Computed values

transition-state theory on rev-vdW-DF2//r2SCAN+rVV10 (no better than guessing on published processes) gives the initial uptake of HfCl4 after the inhibitor 2,2,6,6-tetramethyl-3,5-heptanedione (enol) (100 Pa; a layer with a one-molecule gap in each cell wherever it stays) on clean (110) surface of tungsten in comparison with amorphous SiO2 bearing 4.1 OH per square nanometer (precursor gas at 10 Pa) (remark: this method missed its lab check on sticking probabilities; first steps on ideal surfaces, not a film's selectivity; one patch of a glass that a learned potential made; the slab has a lower form; this approach missed its lab check on selectivity; uptake on SiO2 may be too low; uptake on W(110) may be too high) a log10 of the W(110)/SiO2 uptake rate ratio at 150 °C of 0.1, a log10 of the W(110)/SiO2 uptake rate ratio at 250 °C of 0.4 and a log10 of the W(110)/SiO2 uptake rate ratio at 350 °C of 1.0.